Calculated properties

Compound, System, Theory, Remark, O-C separation at the saddle point for the dissociating bond [Å], "abs(ν_imag) at the TS, rigid slab [cm-1]", net Bader charge of the adsorbate at the transition state [e], ΔZPE‡ (forward) [eV]
decomposition of surface-bound HCOOH to surface-bound CHOH and O on Mo(321) with 3.0 coadsorbed (CH3)3CN per nm², slab cell with a surface area of 1.67 nm², rev-vdW-DF2, the layer has a lower arrangement that the search missed; counts from the reactant's rearranged layer; the search may have missed a lower arrangement of the layer, 1.80, 473, -1.27, -0.07
"HCOOH* → CHOH* + O* on Ru(10-15) with 2.4 nm⁻² of preadsorbed N,N'-dimethylacetamidinate", "1.69 nm² cell, Me-amd: N,N'-dimethylacetamidinate", rev-vdW-DF2, -, 1.89, 291, -0.77, -0.06